MoSSe, two-dimensional crystal, -1% biaxial strain in its plane
functional: DFT (PBEsol)
mean distance to the nearest neighbour: 2.424 Å
height between the outermost atoms: 3.532 Å
shortest distance from S to its first shell of neighbours: 2.374 Å
longest distance from S to its first shell of neighbours: 2.387 Å

HfSiTe (space group P4/nmm, no. 129)
functional: rev-vdW-DF2
energy of formation: -0.77 eV/atom

Ga2AlPAs2 (space group Cm, no. 8)
functional: GFN1-xTB (tight binding)
shear modulus (Hill average): 32.10 GPa
Young's modulus (Hill average): 81.77 GPa

Cd4SeTe3 (space group P3m1, no. 156), -1% biaxial strain in the (0001) plane
functional: DFT (PBE)
lowest optical phonon at the zone centre (negative if imaginary): 22.42 cm⁻¹